* rhombohedral Ag3YTe3 [R-3]: HSE06 with spin-orbit coupling where it matters, averaged at 300 K, over all directions average effective mass of holes with the HSE06 hybrid functional 0.29 m0
* Cu2ZnSnTe3Se [Cm]: HSE06 with spin-orbit coupling where it matters, averaged at 300 K, over all directions average effective mass of holes with the HSE06 hybrid functional 0.37 m0
* triclinic AlInCu2TeS3 [P1]: HSE06 with spin-orbit coupling where it matters, averaged at 300 K, over all directions average effective mass of holes with the HSE06 hybrid functional 0.83 m0
* orthorhombic CuLaBaTe3 [Pnma]: HSE06 with spin-orbit coupling where it matters, averaged at 300 K, over all directions average effective mass of holes with the HSE06 hybrid functional 0.63 m0
* orthorhombic LuPrSe3 [Cmcm]: HSE06 with spin-orbit coupling where it matters, averaged at 300 K, over all directions (remark: without spin-orbit coupling) average effective mass of holes with the HSE06 hybrid functional 0.56 m0
* orthorhombic CdBa2Se3 [Pnma]: HSE06 with spin-orbit coupling where it matters, averaged at 300 K, over all directions average effective mass of holes with the HSE06 hybrid functional 0.91 m0
* defect chalcopyrite Ga2CdSe4 [I-4]: HSE06 with spin-orbit coupling where it matters, averaged at 300 K, over all directions average effective mass of holes with the HSE06 hybrid functional 0.82 m0
* monoclinic GaCdCuS3 [Cm]: HSE06 with spin-orbit coupling where it matters, averaged at 300 K, over all directions average effective mass of holes with the HSE06 hybrid functional 0.69 m0